DFT results

1. BeCd4S2Te3 (space group R3m): PET-MAD-S 1.6 (machine-learned potential) bulk modulus K 47 GPa
2. Mg3K2GeP4 (space group C222): DFT (PBEsol) bulk modulus K 26 GPa
3. KSePTe (space group Cc): DFT (PBEsol) bulk modulus K 11 GPa
4. Al2RuTiSc2 (space group I4mm): DFT (PBEsol) bulk modulus K 114 GPa
5. SrMgAg (space group P4/nmm): DFT (PBEsol) bulk modulus K 33 GPa
6. Ba2Ge (space group Fm-3m): PET-OMAD-S (machine-learned potential) bulk modulus K 22 GPa
7. CrNi3S4 (space group P-43m): MACE-MPA-0 (machine-learned potential) bulk modulus K 57 GPa
8. MgBeSe2 (space group I-42d): DFT (PBEsol) bulk modulus K 61 GPa
9. CoIrRuNb (space group Pmmm): DFT (PBEsol) bulk modulus K 299 GPa
10. CuTiSi2 (space group P4/nmm): DFT (PBEsol) bulk modulus K 146 GPa
11. W3Mn3Si2 (space group R32): hybrid DFT (HSE06) bulk modulus K 289 GPa
12. ZrLi2Se3 (space group C2/m): PET-OMAD-S (machine-learned potential) bulk modulus K 40 GPa
13. scandium monotelluride (space group P-6m2): DFT (r2SCAN) bulk modulus K 67 GPa
14. Ta2AlLuO8 (space group P2/m): DFT (PBEsol) bulk modulus K 209 GPa
15. Sr3Ba3AsP2Br3 (space group Cm): PET-MAD-S 1.6 (machine-learned potential) bulk modulus K 28 GPa
16. AgNi2V (space group P4/mmm): DFT (PBEsol) bulk modulus K 184 GPa